Calculated properties

ωB97X-D3(BJ) run on gaseous TiCp(NMe2)3⁺, doublet, cation of: (cyclopentadienyl)tris(dimethylamido)titanium finished: shortest Ti–C bond length (central atom to ligand) = 2.322 Å, maximum Ti–C distance (central atom to ligand) = 2.377 Å, shortest Ti–N bond length (central atom to ligand) = 1.860 Å, maximum Ti–N distance (central atom to ligand) = 2.113 Å, minimum Cp–Ti–N angle = 108 deg, largest Cg–Ti–N angle (Cg = Cp ring centroid) = 120 deg
PBE0-D3(BJ) run on gaseous Ti(MeCp)(OiPr)3 finished: minimum Ti-C distance from the central atom to a ligand = 2.370 Å, max. Ti-C bond length (central atom to ligand) = 2.415 Å, minimum Ti-O distance from the central atom to a ligand = 1.802 Å, max. Ti-O bond length (central atom to ligand) = 1.832 Å, partial charge on the central Ti from IAO population analysis = 1.42 e, q_Bader(Ti), central atom = 2.18 e
ωB97X-D3(BJ) run on gaseous Ti(MeCp)I3, name: triiodo(methylcyclopentadienyl)titanium finished: shortest Ti–C bond length (central atom to ligand) = 2.311 Å, maximum Ti–C distance (central atom to ligand) = 2.327 Å, r(Ti-I) (center to ligand) = 2.551 Å, smallest I–Ti–I valence angle = 102 deg, maximum I-Ti-I angle = 103 deg, I-Ti-MeCp angle = 116 degrees
ωB97X-D3(BJ) run on gaseous TiCp(NH2)3⁺, doublet, rearranged, cation of: triamido(cyclopentadienyl)titanium finished: closest Ti-C distance = 2.459 Å, closest Ti-N distance = 1.878 Å
PBE0-D3(BJ) run on gaseous TiCp(OEt)3 finished: minimum Ti-C distance from the central atom to a ligand = 2.380 Å, max. Ti-C bond length (central atom to ligand) = 2.398 Å, Ti-O internuclear separation (center-ligand) = 1.802 Å, partial charge on the central Ti from IAO population analysis = 1.42 e, q_Bader(Ti), central atom = 2.19 e